Formula, Space group, Functional, Result
Ba2SeS, R-3m, r2SCAN+rVV10 with HSE06 band edges, p type limit above valence band -0.26 eV; n type limit below conduction band -1.61 eV
YGaS3, Ama2, r2SCAN+rVV10 with HSE06 band edges, p type limit above valence band 0.63 eV; n type limit below conduction band 0.16 eV
RuPS, P21/c, r2SCAN with HSE06 band edges, p type limit above valence band 0.54 eV; n type limit below conduction band 0.17 eV
Ag2HgSiS4, I-42m, r2SCAN with HSE06 band edges, p type limit above valence band 0.36 eV; n type limit below conduction band 0.43 eV
BeCN2, I-42d, r2SCAN with HSE06 band edges, p type limit above valence band 1.21 eV; n type limit below conduction band 1.75 eV
Cu2GeS2Se2Zn, "Pmn2_1, orthorhombic", r2SCAN with HSE06 band edges, p type limit above valence band 0.12 eV; n type limit below conduction band 0.72 eV
ullmannite-type BiIrS, -, r2SCAN with HSE06 band edges, p type limit above valence band -0.64 eV; n type limit below conduction band -0.11 eV
La4O8Si, "Pnma, orthorhombic", r2SCAN with HSE06 band edges, p type limit above valence band 1.31 eV